Crystal  Symmetry  System  Method  Result
RhCsS2  R3m  -  PET-OMAD-S (machine-learned potential)  volume per atom 21.6 Å^3/atom
Hf2ZrBaO7  C2  fixed BaZrTi2O7 cell  GGA-PBEsol  electron effective mass 0.49 m0